HSE06 predicts that BaCu2Mg2 (I4/mmm) (+1.5% uniaxial strain along [001], other dimensions held) (remark: without LO-TO splitting) has a top zone-centre optical mode of 219 cm-1.
PBEsol gives SnSi4Ge2C (Cm) (-4.5% biaxial strain in the (001) plane, other dimensions held) (remark: without LO-TO splitting) a top zone-centre optical mode of 802 cm-1.
PET-OMAD-S (machine-learned potential) gives BNb (Pnma) (remark: without LO-TO splitting) a top zone-centre optical mode of 610 cm-1.
HSE06 gives LaNiSi2 (R-3m) (on the lattice of SrNiSi2) (remark: without LO-TO splitting) a top zone-centre optical mode of 321 cm-1.
PBEsol predicts that N4Ti3 (R-3m) (remark: without LO-TO splitting) has a top zone-centre optical mode of 709 cm-1.
r2SCAN gives Au2GaInTe4 (I-42m) (on the lattice of Ag2InGaTe4) (remark: without LO-TO splitting) a top zone-centre optical mode of 197 cm-1.
LDA predicts that Cu3Ge (Pm-3m) (remark: without LO-TO splitting) has a top zone-centre optical mode of 231 cm-1.
PET-OMAD-S (machine-learned potential) predicts that Rb2InBiI6 (R3) (at 2 GPa) (remark: doubtful; without LO-TO splitting) has a top zone-centre optical mode of 126 cm-1.